Computed values

Calculations on Bi_6 on 2D hexagonal BN (monolayer) (lowest-energy isomer identified, without surface reaction) with rev-vdW-DF2 (remark: the same calculation in r2SCAN+rVV10 missed its lab check) yield an energy gain per atom on clustering of isolated adatoms (positive if clustering is favorable) of 2.14 eV, a reaction energy for cluster(N) → cluster(N−1) + isolated adatom, all adsorbed of 2.65 eV, a cluster binding energy per atom with respect to atoms in vacuum (> 0 if bound) of 2.32 eV, an energy required to break up into separate 4- and 2-atom clusters on the surface of 1.20 eV and an energy required to break up into separate 3- and 3-atom clusters on the surface of 2.57 eV.
With r2SCAN ΔSCF, we obtain for a Ga atom (neighbours O at 1.82, 1.84, 1.87 and 1.88 Å; nearest metal Zn at 2.81 Å) in amorphous InGaZnO4 of low density (4.75 g/cm³) (defect-free, quenched sample 4) (remark: not checked against measurements; a learned potential made the glass) a Ga 2p core-level binding energy shift relative to the Ga average in the defect-free film of -0.07 eV.